First-principles data

| Compound | System | Method | Remark | Intensity-weighted band center in the harmonic approximation [1/cm] |
|---|---|---|---|---|
| amorphous SiO2 with 4.1 OH per nm² | band of the antisymmetric C-H stretch of CH3 bonded to N (mixed with the antisymmetric C-H stretch of CH3 bonded to C; the higher in wavenumber of 2 such; 2 modes per cell) at the reacting site before the step (O)2Hf(NEtMe)2* + H2O → (O)2Hf(NEtMe)(OH)* + HNEtMe (earlier: Hf(NEtMe)4 binds at O-H and loses NEtMe as HNEtMe, then the grafted group loses NEtMe as HNEtMe to another O-H), 1.5 nm² cell | GGA-PBEsol | such values missed their lab check in r2SCAN+rVV10; one small patch, and a learned potential made the glass | 3026 |